## CH(ad) + O(ad) → C(ad) + OH(ad) on (111)-oriented Ni
harmonic transition-state theory on RPBE//rev-vdW-DF2 results
log10 of the forward rate constant in site⁻¹ s⁻¹ at 200 °C and unit coverages: -5.5
log10 of the forward rate constant in site⁻¹ s⁻¹ at 300 °C and unit coverages: -2.2
log10 of the forward rate constant in site⁻¹ s⁻¹ at 400 °C and unit coverages: 0.1
base-10 logarithm of the per-site reverse rate constant in s⁻¹ at 300 °C and unit coverages: 4.3

## O atom transfer from adsorbed CF2C(O)CHC(CF3)O to the Al-terminated θ-CuAl2(001) surface, leaving CF3CCHC(CF2)O*
r2SCAN+rVV10//rev-vdW-DF2 results
remark: not checked against measurements
energy change of the surface reaction, each species adsorbed on its own: -1.54 eV

## Σ15 (5-12)[11-2] symmetric tilt grain boundary in fcc Ag
DFT-r2SCAN results
distance from the center of the largest interstitial hole to the nearest nucleus: 2.45 angstrom

## amorphous GaF3 model, reaction Ga(CH3)* + F* + CH4(g) → Ga(CH3)2* + HF(g) at a top Ga atom (originally bonded to 5 F), cell area 1.39 nm²
rev-vdW-DF2//r2SCAN+rVV10 results
remark: not checked against measurements; a state may be metastable; one site of one small amorphous model
reaction energy of ligand uptake: 1.76 eV

## HfO2(-111) (monoclinic, clean surface), surface O atom (bonded to 2 Hf, and to Si of the adsorbate; 0.1 Å above the adsorbate-free surface's top heavy atom) beside reacted SiH4 (split into SiH3 (on O) and H (on Hf)), adsorption density 0.76 nm⁻²
PBEsol ΔSCF on r2SCAN+rVV10 geometries results
remark: its lab check passed, but had no case like this; other products may be lower
O 1s core ionization energy (relative to the vacuum level of the surface with no adsorbate, calibrated using one experimental peak): 536.03 eV
O 1s binding energy shift relative to the substrate peak: 0.38 eV

## amorphous Si3N4 film surface (4.3 NH2/nm² and 4.3 NH/nm²) against amorphous SiO2 film surface (4.1 OH/nm²), initial uptake of dichlorobis(cyclopentadienyl)hafnium with no inhibitor, gas-phase precursor at a pressure of 10 Pa
transition-state theory on optB88-vdW//r2SCAN+rVV10 (no better than guessing on published processes) results
remark: r2SCAN+rVV10 missed its lab check on sticking probabilities; first steps on ideal surfaces, not a film's selectivity; one patch of a glass that a learned potential made; the reference surface relaxed to a lower form; the slab has a lower form; this approach missed its lab check on selectivity; uptake on SiO2 may be too low
base-10 logarithm of the uptake rate on Si3N4 normalized to that on SiO2 at 250 °C: -3.5
base-10 logarithm of the uptake rate on Si3N4 normalized to that on SiO2 at 350 °C: -2.6

## gas-phase DEA reaction Sc(SiH3)Cl2 + e⁻ → Sc(SiH3)Cl⁻ + Cl
CCSD(T)//ωB97X-D3(BJ) results
remark: not checked against measurements
thermodynamic threshold energy at 0 K: 3.81 eV

## a regular O atom near the interface of amorphous Al2O3 on amorphous InGa3Zn2O8, 5.2 Å into the amorphous Al2O3 from interface 1, total charge +1, reaction: O-H → H on another O, sought towards the channel's middle
DFT-HSE06 results
remark: one path at one site in one model; not checked against measurements
activation energy of the reverse reaction: 1.07 eV

## Hf2CoP [P2_1/m, monoclinic], at the r2SCAN equilibrium geometry, lattice constants ordered b < a < c
LAK + Boltzmann transport with a constant relaxation time results
remark: the same calculation in r2SCAN missed its lab check on Hall coefficients for a constant mean free path
ordinary Hall coefficient R_0 in the weak-field limit at 295 K, averaged over directions (negative for electron-like carriers): 0.239 ×10⁻¹⁰ m³/C

## amorphous In-Ga oxide (In:Ga = 3:1), In atom (bonded to 5 O; 2.81 Å from the defect) at interstitial H (charge +1; as a hydroxyl; nearest metals In at 2.5 Å, In at 2.6 Å, In at 2.8 Å, In at 2.9 Å and In at 2.9 Å)
HSE06 on r2SCAN geometries results
remark: such values missed their lab check, which had only other elements; a learned potential made the glass
¹¹⁵In C_Q: 174 MHz

## CaCu4In [F-43m, cubic], DFT-r2SCAN optimised crystal structure
DFT-PBEsol results
Fermi velocity averaged over the Fermi surface: 6.05 ×10⁵ m/s

## Lu-doped wurtzite GaN with Lu on 16.7% of cation sites, (0001) epitaxial film, -3% biaxial strain, alloy modeled by one Ga40Lu8N48 SQS
HSE06 on r2SCAN+rVV10 geometries results
remark: this method missed its lab check
theoretical band-gap energy (counting any defect levels): 3.44 eV

## InGaZnO4 [P2/m], Al on Ga's site next to a vacancy of Ga, Ga and Zn ordered in rows, charge -3, atom: O with 1 Al at 1.73 Å and 2 Zn at 1.88 to 2.01 Å, 1.7 Å from the defect
HSE06 ΔSCF on r2SCAN geometries results
remark: such values missed their lab check
ΔE_B(O 1s) relative to the same site in the perfect lattice: -2.30 eV
O 1s core-level shift with respect to the site-averaged pristine bulk value: -2.03 eV

## a-Al2O3 with an OH site density of 7.2 sites/nm², reaction [C3H7O]* + MoCl5 → Cl* + [C3H7O]MoCl4 at a full inhibitor layer of isopropanol (bound by iPrOH + OH* → C3H7O* + H2O; 3.6 per nm²), less one molecule per cell,, 1.11 nm² supercell, gas pressure 10 Pa
transition-state theory on rev-vdW-DF2//r2SCAN+rVV10 results
remark: not checked against measurements; an unconfirmed saddle; one patch of a glass that a learned potential made; the slab has a lower form; with estimated vibrations
log10(r_net / s⁻¹) per site at 250 °C, competing reactions neglected: 2.9
log10(r_net / s⁻¹) per site at 400 °C, competing reactions neglected: 1.8
log10(r_net / s⁻¹) per site at 550 °C, competing reactions neglected: 1.1

## WO3 [P21/c], As on W's site
DFT-r2SCAN results
unpaired electron count at charge +2: 1
unpaired electron count at charge +1: 0.0
unpaired electron count at charge -1: 0.0

## gas-phase dissociation InCl2(NEtMe)⁺ → InCl(NEtMe) + Cl⁺
ωB97M-V//ωB97X-D3(BJ) results
remark: not checked against measurements; the ion is at best metastable
fragmentation energy at 0 K: 8.79 eV

## an O vacancy with added H near the interface of amorphous SiO2 on amorphous InGaZnO4 (model 2), 2.1 Å into the amorphous InGaZnO4 from interface 2
HISS results
remark: one site in one model; a lower structure may be missing; the passivant doesn't stay bonded at the defect; its depth differs with its charge; not checked against measurements
binding energy E_b referenced to an isolated H atom, positive for a bound state, for the Fermi level at the valence band maximum of amorphous InGaZnO4: 5.66 eV
E_b(H) at E_F = midgap of a-InGaZnO4 (vs. free H atom, E_b > 0 means bound): 3.88 eV
binding energy with respect to atomic H (positive = exothermic binding) at E_F = E_C of amorphous InGaZnO4: 2.10 eV

## Cl-covered Si(001)-2×1, strained by −1.5% in its plane, reaction SiCl2(g) + Cl* → SiCl3* (insertion in a surface bond) at a surface Si atom, 2.29 nm² cell
r2SCAN+rVV10 results
d(Si–Si) at the TS (bond formed): 2.72 angstrom
transition-state interatomic distance of the Si–Cl bond made in the reaction: 2.47 angstrom
d(Si–Cl) at the TS (bond cleaved): 2.23 angstrom
lower bound on the magnitude of the imaginary frequency at the transition state: 96 1/cm

## Ta2N [P-31m, trigonal], interstitial chlorine diffusion, at rest Cl takes a site of N and pushes that atom out, in the fastest direction, within the (001) plane, under 1 bar of Cl2, as if the solution stayed dilute and no compound formed
RPBE + harmonic transition-state theory on rescaled r2SCAN geometries and vibrations results
remark: not checked against measurements; the lowest interstitial has a host atom off its site, which may take a high barrier to reach; the small cell strains the saddle, raising its energy; reaching this path from the most stable site may cost more
log₁₀ of the permeability Φ (atoms m⁻¹ s⁻¹) at 100 °C: -67.9
log₁₀ of the permeability Φ (atoms m⁻¹ s⁻¹) at 400 °C: -30.2
log₁₀ of the permeability Φ (atoms m⁻¹ s⁻¹) at 800 °C: -12.7

## Al3Lu [Pm-3m, cubic], aluminum self-interstitial
DFT-PBEsol results
remark: the same calculation in r2SCAN missed its lab check on diffusion in compounds
migration energy: 0.08 eV
activation enthalpy of diffusion, ΔH_f + ΔH_m, at stoichiometry and 300 °C: 2.20 eV

## Ga2O3 with an amorphous structure, Ga atom (bonded to 5 O at 1.88 to 2.09 Å), defect-free, melt-quenched sample 3
LAK on r2SCAN geometries results
remark: such values missed their lab check; a learned potential made the glass; the sign means little, as η is near 1
C_Q(⁷¹Ga): -16.4 MHz

## gaseous trifluoroacetylacetone (enol) (Htfac), C atom (bonded to H and 2 C), isolated molecular species
RPBE ΔSCF on r2SCAN+rVV10 geometries results
C 1s core ionization energy (vacuum-level reference, calibrated using one measured peak): 290.78 eV
C 1s binding energy shift relative to C bonded to 4 H in gas-phase CH4: -0.06 eV

## monoclinic HfO2(001) film with TaC(001) top and bottom electrodes, Ta atom (bonded to 5 C at 2.05 to 2.31 Å; in the electrode's outer plane) in a stack
DFT-r2SCAN results
remark: one small model of the interface
Ta Bader charge (ground state): 1.92 e

## CHC(C)OH/Ir(211)
rev-vdW-DF2 results
shortest C–Ir bond length between adsorbate and surface: 1.97 angstrom
longest C–C bond in the adsorbed species: 1.44 angstrom
d_C–H of the adsorbed species: 1.10 angstrom
d_C–O of the adsorbed species: 1.33 angstrom
d_O–H of the adsorbed species: 0.99 angstrom

## Y-doped wurtzite GaN with Y on 33.3% of cation sites, (0001) epitaxial film, +1% biaxial strain, alloy modeled by one Ga32Y16N48 SQS
DFT-r2SCAN results
remark: the same calculation in r2SCAN+rVV10 missed its lab check
high-frequency dielectric constant perpendicular to the c axis: 6.04
high-frequency relative permittivity ε_∞ along c: 6.04

## InGaZnO4 (R3m) with Al on 6.25% of the Zn sites (7.7×10²⁰ cm⁻³), crystal with Ga and Zn in separate layers, periodic array of neutral dopants, at the undoped r2SCAN lattice, no spin-orbit coupling
TASK on r2SCAN geometries results
remark: the same calculation in HSE06 missed its lab check
theoretical band gap change of the undoped host at the same electron concentration in a jellium background: -0.023 eV
blue shift of the absorption edge of the undoped host at the same electron concentration in jellium: 0.906 eV
optical effective mass of the undoped host with the same number of electrons added in a jellium background: 0.399 m_0
unscreened plasma energy ħω_p of the undoped host at the same electron density in jellium: 1.63 eV

## gaseous In(OSiMe3)3
PBE0-D3(BJ) results
electric dipole moment: 0.01 D
highest occupied molecular orbital (HOMO) energy: -7.84 eV
theoretical H-L gap: 6.03 eV
zero-point vibrational energy: 904.8 kJ/mol
absolute entropy at 298 K (standard state): 783 J/(mol K)
harmonic wavenumber of the strongest infrared band: 923 1/cm

## hydroxylated bixbyite In2O3(111), OH_br density = 3.4 nm⁻² (br = bridging), reaction O-H* + O-GaMe2* → (O)2GaMe* + CH4 (later ligand exchange; following O-H* + GaMe3 → O-GaMe2* + CH4; the grafted Ga is bonded to one O and one OH of the surface), surface supercell of 1.78 nm²
transition-state theory on rev-vdW-DF2//r2SCAN+rVV10 results
remark: r2SCAN+rVV10 missed its lab check on barriers; a lower path may exist; may be largely strain
log10 k (k in s⁻¹) at 100 °C: -4.4
log10 k (k in s⁻¹) at 200 °C: -0.8
log10 k (k in s⁻¹) at 300 °C: 1.6
log10 k (k in s⁻¹) at 400 °C: 3.3

## polar orthorhombic (Pca21) Hf0.5Zr0.5O2, (111) film at +3% biaxial strain, one quasi-random Hf16Zr16O64 cell, single domain, axis 1 the long one and 3 along the polarization as counted from fluorite
DFT (LDA) results
remark: not checked against measurements
piezoelectric stress constant e33: -1.65 C m⁻²
piezoelectric stress constant e31: -2.44 C m⁻²
piezoelectric stress constant e32: -1.93 C m⁻²
piezoelectric stress constant e15: -0.38 C m⁻²
piezoelectric stress constant e24: 0.84 C m⁻²

## a free-standing (110) film of 9 cation layers cut from cubic (fluorite, Fm-3m) CeO2, bare
one-shot HSE06 on r2SCAN+rVV10 orbitals and geometries results
remark: not checked against measurements
surface energy (mean of both faces): 1.17 J/m2
energy relative to the bulk cubic (fluorite, Fm-3m) phase: 336.9 meV per cation

## rutile MgF2, substitutional arsenic impurity at the fluorine site
DFT-r2SCAN results
remark: this charge state isn't settled
QTAIM charge of the As atom with the defect in the +4 charge state: 2.06 e
QTAIM charge of the As atom with the defect in the +3 charge state: 1.42 e
QTAIM charge of the As atom with the defect in the +2 charge state: 0.69 e
QTAIM charge of the As atom with the defect in the +1 charge state: -0.02 e
QTAIM charge of the As atom with the defect in the 0 charge state: -0.70 e
QTAIM charge of the As atom with the defect in the -1 charge state: -1.44 e

## bare Rh(111), C atom (bonded to 3 H and Si; one of 2 alike) of intact adsorbed SiMe2(NMe2)2, coverage 1.01 per nm²
RPBE ΔSCF on r2SCAN+rVV10 geometries results
remark: its lab check passed, but had no case like this; the hole is probably overscreened in this small cell
binding energy E_b of the carbon 1s level with respect to the Fermi energy after calibration to one experimental line: 284.46 eV